[r2SCAN meta-GGA] Pt4Sn5 (space group P63/mmc), interstitial H: H–host binding energy for a single guest atom = -0.82 eV, volume occupied by a single inserted H atom = 6.9 Å^3, change in total magnetic moment of the cell on adding one H atom = 0.00 μB
[r2SCAN meta-GGA] Ni16GaSi31 (space group I-43m, cubic), interstitial H atom (H_i): H–host binding energy for a single guest atom = -1.76 eV, volume occupied by a single inserted H atom = 5.0 Å^3, change in total magnetic moment of the cell on adding one H atom = 0.00 μB